First-principles data

ordered Hg0.75Zn0.25Te (11-20) (#160), 9.1 Å thick film by PBEsol+D3 -> IP 5.04 eV
CaTaAs2 (#166), Sr_Ca center, sublattice concentration 1/7 by SOGGA11 -> D(E) averaged from about 0.4 eV below to about 0.4 eV above EF 0.437 states/eV per atom